First-principles data

Calculations on LuYSbS (R3m) with r2SCAN, with independent particles yield a film extinction coefficient at 193 nm of 1.86 and an index of refraction of the film at 193 nm of 1.84.
Calculations on PdNiFe2 (#123) with DFT-r2SCAN yield a maximum local magnetic moment of 3.10 μB, a magnetization of 1.65 T, a magnitude of the spin polarization at the Fermi level of 57 % and a FM stabilisation energy against the most favourable competing order of 16 meV per magnetic atom.